Computed values

Crystal; Space group; Case; Theory; Remark; Result
indium(III) arsenide; #216; under [221] uniaxial tensile stress; HSE06 on r2SCAN geometries; the same calculation in r2SCAN missed its lab check; ideal tensile strength (ITS) estimate at the critical strain from r2SCAN 10.9 GPa
vanadium aluminum carbide; #194; MAX-phase structure under uniaxial tensile stress along [10-10], lateral and shear stresses relaxed to zero; DFT (r2SCAN); this method missed its lab check; "ideal tensile strength σ_ideal at the first Cauchy stress maximum 31.6 GPa; σ_ideal/E 0.102"
titanium mononitride; #225; ordered alloy formed by replacing 1 out of every 8 Ti atoms with Mn, neutral Ti7MnN8 cell of symmetry Fm-3m, in tension along [100], other stresses relaxed; RPBE; "not checked against measurements; earlier instabilities weren't tested; the pure host has one before its peak"; "ideal tensile strength σ_ideal at the first Cauchy stress maximum 23.7 GPa; ε_eng at peak tensile stress 15 %; solute-induced relative change in the host's ideal strength in tension -16.5 %"
aluminum arsenide; #216; stretched along [111] with all other stress components relaxed to a constant 2 GPa hydrostatic tension, stress and strain in excess of their hydrostatic values; DFT-PBEsol; not checked against measurements; "ideal tensile strength σ_ideal at the first Cauchy stress maximum 12.2 GPa; ε_eng at peak tensile stress 16.2 %"
IrAl3; #194; Na3As-type, uniaxial tension along [10-10], other stress components relaxed; DFT-PBEsol; "the same calculation in r2SCAN missed its lab check; the crystal gives way abruptly"; ideal tensile strength σ_ideal at the first Cauchy stress maximum 9.24 GPa
vanadium trialuminide; #139; D022 structure, [110] tensile loading, all other stress components relaxed to zero; RPBE; the same calculation in r2SCAN missed its lab check; ideal tensile strength σ_ideal at the first Cauchy stress maximum 21.5 GPa
Pb substituting for Au at the Σ7 (321)[-111] symmetric tilt grain boundary in fcc Au; -; one Pb atom per 0.32 nm² of boundary, pulled along its normal at 0 K with the lateral lattice held, 44-site bicrystal 5.1 Å across at its narrowest with boundaries 12 Å apart; DFT-PBEsol; "not checked against measurements; a rearranged structure's, as it gave way in part first, so it may depend much on the loading steps; usually a few % past an instability"; highest normal stress reached in ideal tensile deformation 9.8 GPa
A1 (fcc) Cu as an ideal crystal; -; T = 0 K, uniaxial strain along the (221) normal, lateral lattice fixed and shear held at zero, smallest cell, slip excluded; DFT (r2SCAN); not checked against measurements; highest normal stress reached in ideal tensile deformation 23.1 GPa
silicon carbide; #186; hexagonal wurtzite, tensile loading parallel to [0001], cell otherwise free to deform; HSE06 on r2SCAN geometries; the same calculation in r2SCAN missed its lab check; ideal tensile strength (ITS) estimate at the critical strain from r2SCAN 51.1 GPa
molybdenum; #229; ordered alloy formed by replacing 1 out of every 16 Mo atoms with Be, charge-neutral Mo15Be cell with Pm-3m symmetry, uniaxial tensile loading along [100], all other stress components relaxed to zero; RPBE; "not checked against measurements; earlier instabilities weren't tested"; "ideal tensile strength σ_ideal at the first Cauchy stress maximum 23.1 GPa; ε_eng at peak tensile stress 12.5 %; solute-induced relative change in the host's ideal strength in tension -15.6 %"
Σ3 (111)[1-10] symmetric tilt grain boundary in fluorite NiSi2; -; 30-site bicrystal supercell, smallest width 3.8 Å, 16 Å between boundaries, stretched along the boundary normal at 0 K with lateral dimensions fixed, 450 eV energy cutoff; DFT (r2SCAN); "not checked against measurements; usually a few % past an instability"; highest normal stress reached in ideal tensile deformation 14.3 GPa
ZrC; Fm-3m; in tension along [111], other stresses relaxed; DFT-PBEsol; "the same calculation in r2SCAN missed its lab check; in r2SCAN an instability sets in before the peak"; ideal tensile strength σ_ideal at the first Cauchy stress maximum 78.3 GPa